First-principles data

crystal  case  functional  min. nonbonded d(C···Ti), C in adsorbate, Ti in surface [angstrom]  largest Δd(Mo-C) on adsorption [angstrom]
Mo(C6H6)2/TiN(100), clean surface  coverage 0.86 per nm², intact  r²SCAN+rVV10  3.12  0.010